Computed values

| Compound | Case | Method | Remark | Result |
|---|---|---|---|---|
| (2×1) Si(100) with Cl on every dimer atom, one each | etch step (*Si)SiCl3 + HCl(g) → *SiH + SiCl4(g) (HCl breaking the last Si-Si back bond; once the site has reacted with 2 HCl), surface unit cell of 1.18 nm² | ωB97M-V//r2SCAN+rVV10 | not checked against measurements; includes the strain of a crowded layer | binding energy of the reactant on the surface before reaction (negative if bound) -0.17 eV |
| the gas-phase dissociation SrCp → Sr + Cp | - | PBE0-D3(BJ)//ωB97X-D3(BJ) | not checked against measurements | BDE at 0 K 3.05 eV |
| Rh(CH2CHCH2)3* → Rh(CH2CHCH2)2* + CH2CHCH2* on NH-precovered Rh(111) (3.8 NH/nm²) | 1.57 nm² surface supercell | r2SCAN+rVV10//rev-vdW-DF2 | the same calculation in rev-vdW-DF2 missed its lab check on clean surfaces' barriers; the clean surface was searched harder than the layer; only an estimate, as no saddle converged; the slab's lower magnetic state isn't used; it binds differently on the clean surface; the clean surface's value is doubtful | ΔΔE_TS (covered − clean, each vs. gas phase) 0.32 eV |
| O-site F in amorphous Ga-Zn mixed oxide ([Ga]:[Zn] = 1:2) | O site with bonds to Ga (1.83, 1.85 Å) and Zn (1.99 Å) before defect formation, εF at the CBM, μ = ½E(F2) and ½E(O2) | HISS | a learned potential made the glass; not checked against measurements; one site in one model | charged-state formation energy (q = +1) 0.46 eV; charged-state formation energy (q = -1) 0.93 eV |